At the ωB97M-V//ωB97X-D3(BJ) level, the gas-phase protolysis WO(CH3O)3Cl + CH3OH → WO(CH3O)4 + HCl shows an Eckart tunneling correction factor for the highest transition state at 100 °C of 1, an Eckart tunneling correction factor for the highest transition state at 200 °C of 1, an Eckart tunneling correction factor for the highest transition state at 300 °C of 1 and an Eckart tunneling correction factor for the highest transition state at 400 °C of 1.
According to DFT (r2SCAN), an O atom (bonded to 3 Al at 1.79 to 1.97 Å; 2.6 Å from the defect's centre; 3.8 Å into the amorphous Al2O3 from the electrode's outer plane) at F on O's site (2.1 Å into the amorphous Al2O3 from the electrode's outer plane) in a stack of amorphous Al2O3 between TaN(001) electrodes with 4.8 more O per nm² (remark: one small model of the interface; the stack has a lower, rebuilt form) has a ground-state Bader charge of O of -1.72 e and a number of electrons gained by the core-ionized atom in bands within ~1 eV of EF of 0.00.
According to binary-encounter-Bethe (BEB) theory on G0W0 levels//ωB97X-D3(BJ), gaseous Y(NEtMe)2(OH) (name: bis(ethylmethylamido)(hydroxo)yttrium) (remark: not checked against measurements) has a σ_max (total electron-impact ionization) of 31.1 Å² and an electron energy at the ionization cross section maximum of 73 eV.
At the r2SCAN+rVV10 level, the reaction O-Zr(NMe2)3* + NH2 → O-Zr(NMe2)2(NMeCH2)* + NH3 (hydrogen abstraction by a radical; following O-H* + Zr(NMe2)4 → O-Zr(NMe2)3* + HNMe2; the grafted Zr is bonded to one O and one OH of the surface) on α-cristobalite SiO2(101) with 4.9 single Si-OH groups per nm² (periodic surface cell, 1.63 nm²) (remark: the starting surface has a lower form) shows a ZPE contribution to the surface reaction barrier Ea, referenced to the adsorbed reactant of -0.02 eV, a ZPE(TS) − ZPE(separated reactants) of 0.03 eV, a ZPE contribution to the adsorption energy of the precursor state before reaction of 0.05 eV and a ZPE contribution to the overall reaction energy, with reactants and products both at infinite separation of 0.06 eV.
According to G0W0@ωB97X-D3(BJ)//ωB97X-D3(BJ), gaseous SiF3(StBu) (name: (tert-butanethiolato)trifluorosilane) has a binding energy of the occupied level numbered 7 from the HOMO, degenerate sets counted once of 14.5 eV, a binding energy of the occupied level numbered 8 from the HOMO, degenerate sets counted once of 15.4 eV, a binding energy of the occupied level numbered 9 from the HOMO, degenerate sets counted once of 15.8 eV, a binding energy of the occupied level numbered 10 from the HOMO, degenerate sets counted once of 15.9 eV, a binding energy of the occupied level numbered 11 from the HOMO, degenerate sets counted once of 16.0 eV and a binding energy of the occupied level numbered 12 from the HOMO, degenerate sets counted once of 16.4 eV.
At the DFT (r2SCAN) level, B substituting for Si at the coincidence interface of tetragonal MoSi2(110) with TiN(001) (substituting for Si 1.4 Å from the interface plane, one solute atom per 1.06 nm², matched at 6:12 surface cells, rotated by 1.7°, TiN strained by 2.7% and -3.8%) (remark: not checked against measurements; an idealized interface, with no sites tried inside the TiN) shows an E_seg vs. substitutional solute in bulk MoSi2 (E_seg < 0: segregation favored) of -0.91 eV.
At the rev-vdW-DF2 level, the reaction Mo(C6H6)2* → Mo(cyclo[CCHCHCHCHCH])(C6H6)* + H* on Si-terminated tetragonal MoSi2(112) precovered with 4.8 CH3 per nm² (cell cross-section 1.65 nm^2) (remark: this method missed its lab check on clean surfaces' barriers; the barrier may be too high, as the path starts above the reactants' lowest state; the barrier may be too low, as DFT didn't follow the whole path; DFT didn't follow the whole path) shows an activation energy (Ea) relative to the adsorbed reactant state of 1.45 eV and an energy of the activated complex relative to the reactant in the gas phase of 0.88 eV.
According to binary-encounter-Bethe (BEB) theory on Hartree-Fock orbitals with an ωB97M-V threshold, gaseous SeH (name: selenium monohydride) (remark: this method missed its lab check) has a σ_max (total electron-impact ionization) of 4.71 Å².
At the TASK on r2SCAN+rVV10 geometries level, a short-circuited metal-ferroelectric-metal capacitor with (001)-oriented Pca21 HfO2 and RhAl(110) electrodes (thickness 8 cation planes, CsCl-structured RhAl strained in plane to the ferroelectric, atomically sharp interfaces, monodomain, polarization with respect to the cubic fluorite phase) (remark: the same calculation in r2SCAN+rVV10 missed its lab check; includes any change in the interface's bonding) shows a Φn(P away from electrode) − Φn(P toward electrode) of -0.70 eV.
At the level of a mean-field microkinetic model on rev-vdW-DF2 (worse than guessing on published processes), thermal ALD of ZrSi2 on Si-terminated ZrSi2(021) (axes c < a < b) from ZrF4, then Si2H6 (doses: 10 Pa for 2 s then 100 Pa for 10 s, with 5 s purges) (remark: this model missed its lab check; some by-products' volatility is assumed; no growth of ZrSi2; that may be false, as this functional puts deposition too far uphill) shows a net per-cycle Si growth at 300 °C of 0.13 atoms/nm² and a net per-cycle Zr growth at 300 °C of 0.063 atoms/nm².
According to LAK on r2SCAN geometries, an O atom (bonded to 4 Ga; 3.62 Å from the defect) at interstitial H (charge +1; as a hydroxyl; nearest metals Ga at 2.4 Å, Ga at 2.4 Å, Ga at 2.8 Å, Zn at 3.0 Å and Ga at 3.1 Å) in amorphous phase of In-Ga-Zn-O with 1:4:1 cation stoichiometry (remark: such values missed their lab check; a learned potential made the glass) has a ¹⁷O quadrupole coupling constant (C_Q) of 2.99 MHz.
At the PBE0-D3(BJ)//ωB97X-D3(BJ) level, the gas-phase ion-pair formation e⁻ + W(NtBu)2(NMe2) → W(NtBu)2⁻ + NMe2⁺ (rearranged) + e⁻ (remark: not checked against measurements) shows an Eth (thermochemical, 0 K) of 8.60 eV.